DFT results

formula & space group & system & method & cell volume per atom [Å3/atom] \\
\hline
Al$_{4}$P$_{2}$AsSb & Pmm2, #25 & - & SevenNet-l3i5 (machine-learned potential) & 23.6 \\
Nb$_{3}$Ti$_{3}$C$_{4}$ & P$\bar{3}$m1, #164 & - & MACE-MPA-0 (machine-learned potential) & 13.1 \\
InCdScO$_{4}$ & R3m, #160 & (11$\bar{2}$0) plane strained biaxially by -1% & PBE & 14.2 \\
TaWMoS6 & P3m1 & +1.5% biaxial strain in the (0001) plane & r²SCAN+D3(BJ) & 18.7 \\
Pd2Ni2SiGe3 & Pm & - & MACE-MPA-0 (machine-learned potential) & 14.7 \\
SnMg$_{2}$GeO$_{6}$ & R3, #146 & - & PET-OMat-S (machine-learned potential) & 10.9 \\
NaLiCl$_{2}$ & R$\bar{3}$m, #166 & under 9 GPa pressure & MACE-MPA-0 (machine-learned potential) & 16.5 \\
BiSbSeTe$_{2}$ & C2/m, #12 & - & PET-OMAD-S+D3(BJ) (machine-learned potential) & 28.9 \\